hexagonal Sc6PtS2 [P-62m, hexagonal] / PET-OMAD-S (machine-learned potential) / enthalpy of formation -1.07 eV atom⁻¹
rhombohedral Ti5V2 [R-3m, rhombohedral] / PET-OMat-S (machine-learned potential) / enthalpy of formation 0.08 eV atom⁻¹